Computed values

clean Ta(110), surface Ta atom (bonded to 10 Ta, and to Si of the adsorbate; 0.1 Å above the adsorbate-free surface's top heavy atom) beside reacted SiCl4 (split into ClSi (on Ta) and 3 × Cl (on Ta)), coverage 0.81 × 10¹⁴ cm⁻²
functional: r2SCAN ΔSCF on r2SCAN+rVV10 geometries
remark: its lab check passed, but had no case like this; other products may be lower
Ta 4f7/2 core-level binding energy (CLBE, Fermi-level reference, aligned to one measured peak): 22.08 eV
Ta 4f7/2 CLS relative to the substrate component: 0.51 eV
ΔBE_initial(Ta 4f7/2) vs. substrate peak: 0.62 eV
final-state (screening) contribution to the Ta 4f7/2 binding energy shift from the substrate line: -0.11 eV

a-Al2O3 functionalized with OH at 7.2 groups/nm², Ta atom (in C16H41N4Ta; bonded to 4 N, and to O of the surface) of reacted Ta(NtBu)(NEt2)3 (turned into C16H41N4Ta (with H2 from the slab, on O)), coverage 0.45 × 10¹⁴ cm⁻²
functional: r2SCAN ΔSCF on r2SCAN+rVV10 geometries
remark: its lab check passed, but had no case like this; one small patch, and a learned potential made the glass; the surface is metastable, as it has a lower form; its calibration, in a metal, may not carry over; other products may be lower; less sure for a transition metal in a compound
Ta 4f7/2 binding energy (referenced to the vacuum level of the adsorbate-free surface, calibrated to one measured line): 29.59 eV

clean, distorted cubic TaN(100) surface, surface Ta atom (bonded to 5 N, and to Cl of the adsorbate; 0.6 Å below the adsorbate-free surface's top heavy atom) beside intact adsorbed AlMe2Cl, coverage 0.65 × 10¹⁴ cm⁻²
functional: RPBE ΔSCF on r2SCAN+rVV10 geometries
remark: its lab check passed, but had no case like this; the thin slab distorts; the surface is metastable, as it has a lower form; the slab is probably too thin, so it may be 0.4 eV off; its calibration, in a metal, may not carry over
Ta 4f7/2 core-level binding energy (CLBE, Fermi-level reference, aligned to one measured peak): 23.78 eV

bare bixbyite In2O3(111), Ta atom (in Cl4Ta; bonded to 4 Cl, and to 2 O of the surface) of reacted TaCl5 (split into Cl4Ta (on In and O) and Cl (on In)), coverage 0.56 per nm²
functional: HSE06 ΔSCF on r2SCAN+rVV10 geometries
remark: its lab check passed, but had no case like this; its calibration, in a metal, may not carry over; other products may be lower; less sure for a transition metal in a compound
Ta 4f7/2 binding energy (referenced to the vacuum level of the adsorbate-free surface, calibrated to one measured line): 31.45 eV